Simulation summary

crystal, symmetry, case, functional, remark, result
GaMoO3, C2/c, -, r²SCAN+U, -, square root of the a-axis mean-square displacement of Ga at 298 K 0.068 Å; rms displacement u_rms of Ga along [010] at T = 298 K 0.076 Å; root-mean-square displacement of gallium along the c axis at 298 K 0.076 Å; square root of the a-axis mean-square displacement of Mo at 298 K 0.067 Å; rms displacement u_rms of Mo along [010] at T = 298 K 0.069 Å; root-mean-square displacement of molybdenum along the c axis at 298 K 0.066 Å
Ag4HfTe4, I-42m, -, r²SCAN+rVV10 and r²SCAN, signs depend on the cell's orientation, e14 coefficient -0.17 C/m2; e36 coefficient -0.05 C/m2
Cs2VF4, I4/mmm, -, r²SCAN+U, without LO-TO splitting, maximum zone-center phonon frequency (no LO-TO splitting) 390 cm^-1
CrSnO2, P6_3/mmc, -, r²SCAN+U, -, mean on-site force constant Φ_ii of Cr 329 N/m; mean on-site force constant Φ_ii of Sn 106 N/m; mean on-site force constant Φ_ii of O 187 N/m
MoO2Br2, Cc, holes, HSE06 + SOC, -, max. power factor/τ (T = 300 K) 12 ×10¹⁰ W/(m K² s); max. power factor/τ (T = 600 K) 29 ×10¹⁰ W/(m K² s); max. power factor/τ (T = 900 K) 38 ×10¹⁰ W/(m K² s)
FeAsSe, P2_1/c, -, r²SCAN + SOC, "The undoped crystal's own electrons and holes change the coefficient by 10 μV/K or more up to 10¹⁹ per cm³ at 600 K and up to 10²⁰ at 900 K, and the second set's often at heavier doping and lower temperature too. Those values, of which some even have their sign reversed, hang on the gap, and on giving electrons and holes the same relaxation time. r2SCAN usually makes a gap too narrow", "conductivity-to-relaxation-time ratio (undoped, most conductive direction, 300 K) 8.5e-05 ×10¹⁸ per Ω m s; conductivity-to-relaxation-time ratio (undoped, most conductive direction, 600 K) 0.050 ×10¹⁸ per Ω m s; conductivity-to-relaxation-time ratio (undoped, most conductive direction, 900 K) 0.55 ×10¹⁸ per Ω m s; second-largest eigenvalue of the σ/τ tensor at zero doping and 300 K 6e-05 ×10¹⁸ per Ω m s; second-largest eigenvalue of the σ/τ tensor at zero doping and 600 K 0.043 ×10¹⁸ per Ω m s; second-largest eigenvalue of the σ/τ tensor at zero doping and 900 K 0.49 ×10¹⁸ per Ω m s"
SrCaZnN2, I4mm, hole transport, HSE06 + SOC, -, thermopower S with 1e+18 carriers/cm³ at room temperature 598 μV K⁻¹; thermopower S with 1e+19 carriers/cm³ at room temperature 402 μV K⁻¹; thermopower S with 1e+20 carriers/cm³ at room temperature 218 μV K⁻¹; thermopower S with 1e+21 carriers/cm³ at room temperature 67 μV K⁻¹
Ca2CdP2, Cmc2_1, -, r²SCAN, -, heat of formation -1.1 eV per atom